According to harmonic transition-state theory on RPBE//rev-vdW-DF2, the reaction CH3CCH* → CH3CC* + H* on Ru(0001) has a log10 of the rate constant of the forward reaction in s⁻¹ at 200 °C of 7.4, a log10 of the rate constant of the forward reaction in s⁻¹ at 300 °C of 8.5, a log10 of the rate constant of the forward reaction in s⁻¹ at 400 °C of 9.2, a lg(k_rev/s⁻¹) at 300 °C, site-normalised, unit coverages of 6.9 and a reactive sticking coefficient at 300 °C (log10) of 0.0.
According to harmonic transition-state theory on rev-vdW-DF2, the reaction Mo(CH2CHCH2)Cp(CO)2* → Mo(cyclo[CCHCHCHCH])(CH2CHCH2)(CO)2* + H* on Mo(111) (remark: this method missed its lab check on barriers) has a log10 of the rate constant of the forward reaction in s⁻¹ at 200 °C of 9.4, a log10 of the rate constant of the forward reaction in s⁻¹ at 300 °C of 10.3, a log10 of the rate constant of the forward reaction in s⁻¹ at 400 °C of 11.0, a lg(k_rev/s⁻¹) at 300 °C, site-normalised, unit coverages of -0.6 and a reactive sticking coefficient at 300 °C (log10) of 0.0.